Simulation summary

LiSbO2 (P4mm), sheet, 4 layers; rev-vdW-DF2 (remark: doubtful); EA 4.2 eV
Ag-Cu-Sn compound AgCu2Sn (No. 31), (100) slab, film thickness 6.7 Å; DFT (PBEsol); workfunction 4.6 eV
HfNbO4 (hafnium niobium oxide) (No. 115); DFT (PBE); a-axis length 3.582 Å; length of lattice vector c 5.153 Å
MgCdZnO3 (magnesium cadmium zinc oxide) (No. 156), (11-20) slab, film thickness 10.1 Å; DFT (PBE); EA 4.5 eV
Li2NbBiO6 (lithium niobium bismuth oxide) (No. 148), (11-20) slab, film thickness 10.4 Å; DFT (PBEsol); average nearest-neighbour interatomic distance 1.949 Å; z_max − z_min of the slab's atomic positions 9.727 Å; minimum distance between any two atoms 1.770 Å
ordered In0.25Ga0.75Se (No. 156), lead at the indium position, substitution level 1/4; PBE+D3(BJ); energy of substitution 1.4 eV
wurtzite ZnSe (P63mc), Sb substituting for Se, under +2% of biaxial strain in the (0001) plane, 1 in 18; DFT (PBEsol) (remark: doubtful); total magnetization of the cell 0.245 μB; largest atomic spin magnetic moment 0.049 μB
SbAs2P (Pm); SCAN (remark: doubtful: it includes the strain energy of another functional's geometry); alloy formation enthalpy from the R3m parent compounds AsP and SbAs 48.06 meV per atom